Formula	Case	Functional	Remark	Result
thermal ALD of Mo on Mo(110) using Mo(CH$_{2}$CHCH$_{2}$)$_{4}$ and CH$_{3}$CH(CH$_{3}$)OH	doses: 10 Pa for 2 s then 100 Pa for 10 s, with 5 s purges	a mean-field microkinetic model on optB88-vdW//rev-vdW-DF2 (worse than guessing on published processes)	this model missed its lab check; the precursor already loosens a ligand as it lands; the model has no sink for the precursor's carbon, so any that stays limits growth; no growth of Mo, with solid C favoured; that may be false, as this functional puts deposition too far uphill; not yet steady	net Mo atom uptake per ALD cycle at 100 °C 0.00 atoms/nm²
thermal ALD, film: Mo$_{3}$Si, starting surface: Mo$_{3}$Si(110), Si-terminated, pulse sequence: MoBr$_{4}$, Si$_{2}$Cl$_{6}$, H$_{2}$	doses: 10 Pa for 2 s then 100 Pa for 10 s then 100 Pa for 10 s, with 5 s purges	a mean-field microkinetic model on optB88-vdW//rev-vdW-DF2 (worse than guessing on published processes)	this model missed its lab check; growth from the precursor alone may be false; no growth of Mo3Si, with solid MoBr2 favoured; that may be false, as this functional puts deposition too far uphill; not yet steady	net Mo atom uptake per ALD cycle at 100 °C 0.00 atoms/nm²; net Si atom uptake per ALD cycle at 100 °C 0.00 atoms/nm²